1. zinc solute at the Σ11[11̄0](332) symmetrical tilt grain boundary in face-centered cubic copper, solute on the Cu site 2.4 Å away from the interface plane, boundary area of 1.20 nm² per solute atom: r2SCAN (remark: this method missed its lab check) E_seg relative to a substitutional site in bulk Cu (negative if bound) 0.00 eV